DFT results

## OH-terminated α-Al2O3(0001) with a bridging-OH coverage of 15.3 per nm², reaction O-H* + (O)2AlMe* → (O)3Al* + CH4 (later ligand exchange; following O-H* + AlMe3 → O-AlMe2* + CH4 and then O-H* + O-AlMe2* → (O)2AlMe* + CH4; the grafted Al is bonded to one Al, two O and one OH of the surface), 1.37 nm² supercell
transition-state theory on RPBE//r2SCAN+rVV10 results
remark: r2SCAN+rVV10 missed its lab check on barriers
log10 of the rate constant of crossing the barrier in s⁻¹ (100 °C): -16.5
log10 of the rate constant of crossing the barrier in s⁻¹ (200 °C): -10.5
log10 of the rate constant of crossing the barrier in s⁻¹ (300 °C): -6.5
log10 of the rate constant of crossing the barrier in s⁻¹ (400 °C): -3.8

## gaseous HfCl2(NMe2)⁻, singlet, anion of: dichloro(dimethylamido)hafnium
ωB97X-D3(BJ) results
Hirshfeld charge on the Hf atom: 0.04 e
Hirshfeld charge on each Cl atom: -0.35 e
Hirshfeld charge on the dimethylamido ligand: -0.33 e

## interstitial B at the coincidence interface of NiAl(110) with Si-terminated 3C-SiC(111), one solute atom per 1.16 nm², matched at 10:14 surface cells, rotated by 10.9°, SiC strained by 1.4% and -0.6%
DFT-PBEsol results
remark: the same calculation in r2SCAN missed its lab check; an idealized interface, with no sites tried inside the SiC; a lower, rearranged form isn't counted
Rice-Wang change in the work of separation per solute atom (negative if embrittling) (solute on the NiAl fracture surface): 0.68 eV

## amorphous multicomponent oxide with In, Ga and Zn cations in a mole ratio of 1:3:6, Ga atom (neighbours O at 1.79, 1.82, 1.86 and 1.89 Å; nearest metal Zn at 2.78 Å; 2.76 Å from the defect) at interstitial H (charge 0; as H on metal; nearest metals Zn at 1.8 Å, Ga at 2.8 Å, Zn at 2.9 Å, Zn at 3.0 Å and Zn at 3.2 Å)
HSE06 on r2SCAN geometries results
remark: a learned potential made the glass; the structure isn't a minimum in HSE06; this form is never the stable one in HSE06
net s spin on the atom (in its PAW sphere): -0.001 electrons
net p spin on the atom (in its PAW sphere): -0.002 electrons
net d spin on the atom (in its PAW sphere): -0.001 electrons

## vacant O site near the boundary between Al2O3 and Al0.25Ga0.75N(0001), Ga-face (0001) Al0.25Ga0.75N/amorphous Al2O3 interface 1, 1.1 Å on the a-Al2O3 side, bonded to 2 Al + 1 Ga
DFT-HSE06 results
remark: one site in one model
net spin moment (charge state +2): 0.00 μB
shortest distance across the vacancy, Al-Al (charge state +2): 3.02 Å

## otherwise H-covered Si0.5Ge0.5(001)-2×1, band of the symmetric Si-H stretch of SiH3 bonded to Si (2 modes per cell) at the reacting site after the step Si2H6(g) → SiH3* + SiH3* (at the two atoms of one dimer (bare Si and bare Si)), 2.5 nm² cell
DFT-PBEsol results
remark: not checked against measurements; the product may have lower forms
infrared intensity (per cell, field normal to the surface): 30 km/mol

## the gas-phase protolysis Ir(MeCp)(cod) + HI → Ir(cod)I + MeCpH, MeCpH: 1-methylcyclopentadiene, cod: 1,5-cyclooctadiene
PBE0-D3(BJ)//ωB97X-D3(BJ) results
remark: the same calculation in ωB97M-V missed its lab check on transition metals' reaction enthalpies
reaction enthalpy at 298 K: 74.3 kJ/mol

## a-InGaZnO4, In atom (neighbours O at 2.04, 2.17, 2.18, 2.25, 2.32 and 2.56 Å; nearest metal Zn at 3.12 Å; 5.46 Å from the defect) at an O vacancy (charge +1; the missing O was bonded to 1 Ga and 2 Zn; nearest metals Ga at 1.7 Å, Zn at 2.1 Å, Zn at 2.4 Å, Ga at 3.2 Å and Ga at 3.4 Å)
DFT-r2SCAN results
remark: not checked against measurements; a learned potential made the glass; it may ionize in a larger cell; this method's Ga and In couplings were 30 to 70% too small in two measured radicals; the isotropic part lacks core polarization; this form is never the stable one in HSE06
isotropic ¹¹⁵In hyperfine coupling: 83.8 MHz
principal ¹¹⁵In hyperfine value (smallest in size): 82.5 MHz
principal ¹¹⁵In hyperfine value (middle in size): 82.6 MHz
principal ¹¹⁵In hyperfine value (largest in size): 86.5 MHz

## an isolated pair of neutral Ru and Te atoms, lowest electronic state found, relative to the separate atoms
scalar-relativistic PBE0 results
remark: not checked against measurements
interaction energy (0.35 Å apart): 8745.9 eV
interaction energy (0.4 Å apart): 6025.5 eV
interaction energy (0.45 Å apart): 4348.1 eV
interaction energy (0.5 Å apart): 3236.0 eV
interaction energy (0.6 Å apart): 1849.4 eV
interaction energy (0.7 Å apart): 1063.1 eV

## solute hydrogen at the asymmetric Σ75 (3 -4 0)/(2 -11 10) interface between two body-centred cubic molybdenum grains misoriented by 52.2°, lowest-energy configuration found, 2.69 solute atoms/nm²
DFT-r2SCAN results
remark: not checked against measurements
segregation energy from its most stable site in bulk Mo (negative if bound) (mean per solute atom): -0.88 eV

## ligand exchange reaction [Y(H2O)8]³⁺ + H2PO4⁻ → [Y(H2PO4)(H2O)7]²⁺ + H2O in water, ligand, in any protonation state: phosphate
ωB97M-V/C-PCM//B3LYP-D4 with no outer waters results
remark: the same calculation in ωB97M-V/SMD missed its lab check
log10 of the binding constant at 25 °C: 11.7

## amorphous multicomponent oxide with In, Ga and Zn cations in a mole ratio of 5:1:3, O atom (bonded to 1 In, 1 Ga and 2 Zn; 3.24 Å from the defect) at interstitial H (charge -1; as H on metal; nearest metals Zn at 1.7 Å, Zn at 1.8 Å, Zn at 1.9 Å, In at 3.3 Å and In at 3.3 Å)
HSE06 on r2SCAN geometries results
remark: such values missed their lab check; a learned potential made the glass; usually not the lowest form at this charge
quadrupole coupling C_Q of ¹⁷O: -4.48 MHz